Computed values

At the r2SCAN level, AgIn$_3$Sr$_3$ in C2/m, #12 shows a states at the Fermi level per eV per atom of its element (Sr 4d) of 0.50, a states at the Fermi level per eV per atom of its element (Ag 4d) of 0.064, a states at the Fermi level per eV per atom of its element (In 5s) of 0.035 and a states at the Fermi level per eV per atom of its element (In 5p) of 0.81.
According to r2SCAN, IrRu$_4$Zr$_5$ in P4/mmm, #123 has a states at the Fermi level per eV per atom of its element (Zr 4d) of 0.27, a states at the Fermi level per eV per atom of its element (Ru 4d) of 0.29 and a states at the Fermi level per eV per atom of its element (Ir 5d) of 0.47.
At the r2SCAN level, Y6Rh2Al in Immm shows a states at the Fermi level per eV per atom of its element (Y 4d) of 0.79, a states at the Fermi level per eV per atom of its element (Rh 4d) of 0.16 and a states at the Fermi level per eV per atom of its element (Al 3p) of 0.37.
According to r2SCAN, MnCoB in Pnma has a states at the Fermi level per eV per atom of its element (Mn 3d) of 0.43, a states at the Fermi level per eV per atom of its element (Co 3d) of 0.71 and a states at the Fermi level per eV per atom of its element (B 2p) of 0.19.
At the r2SCAN level, Sr2Pt4AgSi3 in P-4m2 shows a states at the Fermi level per eV per atom of its element (Sr 4d) of 0.41, a states at the Fermi level per eV per atom of its element (Pt 5d) of 0.33, a states at the Fermi level per eV per atom of its element (Ag 4d) of 0.086 and a states at the Fermi level per eV per atom of its element (Si 3p) of 0.56.
According to r2SCAN, CuNi$_2$Y in R$\bar{3}$m, #166 has a states at the Fermi level per eV per atom of its element (Y 4d) of 0.54, a states at the Fermi level per eV per atom of its element (Ni 3d) of 0.39 and a states at the Fermi level per eV per atom of its element (Cu 3d) of 0.15.
According to r2SCAN, AlCu$_3$Pd$_4$ in I4/mmm, #139 has a states at the Fermi level per eV per atom of its element (Pd 4d) of 0.15, a states at the Fermi level per eV per atom of its element (Cu 3d) of 0.13 and a states at the Fermi level per eV per atom of its element (Al 3p) of 0.36.
At the r2SCAN level, Mg2CuAg in Fm-3m shows a states at the Fermi level per eV per atom of its element (Cu 3d) of 0.052 and a states at the Fermi level per eV per atom of its element (Ag 4d) of 0.026.
At the r2SCAN level, O$_{19}$Os$_4$Sr$_7$ in C2/m, #12 shows a states at the Fermi level per eV per atom of its element (Sr 4d) of 0.039, a states at the Fermi level per eV per atom of its element (Os 5d) of 0.95 and a states at the Fermi level per eV per atom of its element (O 2p) of 0.21.
At the r2SCAN level, FeGeNb in P$\bar{6}$2m, #189 shows a states at the Fermi level per eV per atom of its element (Nb 4d) of 0.70, a states at the Fermi level per eV per atom of its element (Fe 3d) of 0.65, a states at the Fermi level per eV per atom of its element (Ge 4s) of 0.011 and a states at the Fermi level per eV per atom of its element (Ge 4p) of 0.11.
At the r2SCAN level, InNi$_4$Ti$_5$ in P4/m, #83 shows a states at the Fermi level per eV per atom of its element (Ti 3d) of 0.98, a states at the Fermi level per eV per atom of its element (Ni 3d) of 0.35, a states at the Fermi level per eV per atom of its element (In 5s) of 0.022 and a states at the Fermi level per eV per atom of its element (In 5p) of 0.31.
At the r2SCAN level, NNbTi$_2$Zn in P4/mmm, #123 shows a states at the Fermi level per eV per atom of its element (Ti 3d) of 0.48, a states at the Fermi level per eV per atom of its element (Nb 4d) of 0.32, a states at the Fermi level per eV per atom of its element (Zn 3d) of 0.006 and a states at the Fermi level per eV per atom of its element (N 2p) of 0.041.
At the r2SCAN level, GaGeMg$_2$ in Amm2, #38 shows a states at the Fermi level per eV per atom of its element (Ga 4s) of 0.035, a states at the Fermi level per eV per atom of its element (Ga 4p) of 0.26, a states at the Fermi level per eV per atom of its element (Ge 4s) of 0.027 and a states at the Fermi level per eV per atom of its element (Ge 4p) of 0.22.
At the r2SCAN level, Mg$_4$Pt$_5$Sn$_6$ in R3m, #160 shows a states at the Fermi level per eV per atom of its element (Pt 5d) of 0.21, a states at the Fermi level per eV per atom of its element (Sn 5s) of 0.062 and a states at the Fermi level per eV per atom of its element (Sn 5p) of 0.54.
At the r2SCAN level, Ag$_3$Ga$_2$Zn$_6$ in C2/m, #12 shows a states at the Fermi level per eV per atom of its element (Ag 4d) of 0.037, a states at the Fermi level per eV per atom of its element (Zn 3d) of 0.007, a states at the Fermi level per eV per atom of its element (Ga 4s) of 0.10 and a states at the Fermi level per eV per atom of its element (Ga 4p) of 0.32.
At the r2SCAN level, Ca$_2$Pd$_3$Sn$_5$ in Cmc2$_1$, #36 shows a states at the Fermi level per eV per atom of its element (Ca 3d) of 0.23, a states at the Fermi level per eV per atom of its element (Pd 4d) of 0.14, a states at the Fermi level per eV per atom of its element (Sn 5s) of 0.061 and a states at the Fermi level per eV per atom of its element (Sn 5p) of 0.30.